DFT results

Ca2CuIn (Pnma, orthorhombic)
functional: r²SCAN
ΔHf: -0.33 eV atom⁻¹

V6InSn (Amm2, orthorhombic), without spin polarization
functional: r²SCAN
V/N: 15.2 Å^3/atom

HgNi3O4 (P-3m1, trigonal)
functional: r2SCANh
net magnetization: 0.00 μ_B/atom

BaSeO2(SO4) (P21, monoclinic)
functional: r²SCAN
ρ_calc: 3.66 g/cc
cohesive energy per atom: 4.52 eV atom⁻¹

Au2AgGa (P-4m2, tetragonal)
functional: r²SCAN
calculated E_gap: 0.00 eV

Ti2W8Mn5 (P42/mnm, tetragonal), (101) surface
functional: r²SCAN
surface energy per unit area: 3.04 J/m²

LaNdAcMnPO3Te (P4/nmm, tetragonal)
functional: HSE
remark: 4f moments left out
net magnetization: 0.00 μ_B/atom

La2HfO4 (Cm, monoclinic)
functional: r²SCAN
ρ_calc: 7.10 g/cc
decomposition energy (negative if stable): 67 meV atom⁻¹
cohesive energy per atom: 7.07 eV atom⁻¹

LiZn2InTe4 (I-4, tetragonal)
functional: HSE
calculated minimum vertical gap between the valence and conduction bands: 1.85 eV
ρ_calc: 5.14 g/cc
decomposition energy (negative if stable): 7 meV atom⁻¹

LaSc2N3 (P-3m1, trigonal)
functional: r²SCAN
V/N: 13.6 Å^3/atom

CuHg (Pm-3m, cubic)
functional: r2SCAN+rVV10
ρ_calc: 13.85 g/cc
cohesive energy per atom: 2.28 eV atom⁻¹
density of states at the Fermi level: 0.247 per eV per atom

Al2MoSe4 (P-1, triclinic), without spin polarization
functional: r2SCAN+rVV10
ΔHf: -0.82 eV atom⁻¹

MgMn3GeSe2 (P4/nmm, tetragonal)
functional: HSE
calculated minimum vertical gap between the valence and conduction bands: 1.08 eV

Ni3Cu3Te (P3)
functional: r²SCAN
calculated E_gap: 0.00 eV

rock-salt ThN (Fm-3m)
functional: LDA
bulk modulus: 201 GPa
lab value: bulk modulus 175 GPa (298 K)

Ti3C (P-3m1, trigonal)
functional: r²SCAN
V/N: 14.3 Å^3/atom